rev-vdW-DF2 predicts that Mo(cyclo[CCHCHCHCH])Cp adsorbed on Si-terminated tetragonal MoSi2(112) (remark: some starts fell apart, so it may be short-lived) has a minimum adsorbate–surface Mo–Si distance of 2.60 angstrom, a minimum Mo(ads)-Mo(surf) bond distance of 3.36 angstrom, a minimum adsorbate–surface C–Si distance of 1.85 angstrom, a longest Mo-C bond length in the adsorbate of 2.41 angstrom and a longest carbon-carbon bond length in the adsorbate of 1.54 angstrom.